First-principles data

ordered Ba0.5Sr0.5Si2 (space group No. 71) by rev-vdW-DF2 → density of electronic states g(E) within roughly 0.2 eV on either side of the Fermi level 0.454 states/eV per atom
SrZnC2O6 (space group No. 148), +1.5% biaxial (10-10) strain at constant perpendicular cell length by BEEF-vdW → energy relative to the unstrained structure 2.277 meV/atom, average in-plane stress (tensile positive) 2.348 GPa